crystal	system	theory	remark	C_Q(¹⁷O) [MHz]
amorphous InGaZnO₄ generated with a cooling rate of 3 K/ps	O atom (bonded to 2 Ga and 1 Zn at 1.81 to 1.94 Å), non-defective cell, melt-quench realization 2	LAK on r²SCAN geometries	such values missed their lab check; a learned potential made the glass	5.44